DFT results

the aqueous cleavage of the Ge-Ge bond of GeH2(GeH3)-GeH3 (a cluster model of germanium) by water (helped by ethylenediamine) (3 further explicit waters, etchant at 1 mol/L, direct path with no adduct) was studied in ωB97M-V/SMD//B3LYP-D4 (remark: this method missed its lab check; ωB97M-V's barriers for Ge and SiGe are far above those from measured etch rates), where its ΔG‡ at 25 °C (maximum rise in G from the reactants or any prior minimum) equals 129.3 kJ mol⁻¹, its per-bond log10 TST rate (rate in s⁻¹) for 1 M etchant at T = 25 °C equals -9.9 and its base-10 logarithm of the second-order rate constant per bond in L/(mol·s) from the Eyring equation at 25 °C and infinite dilution equals -9.9.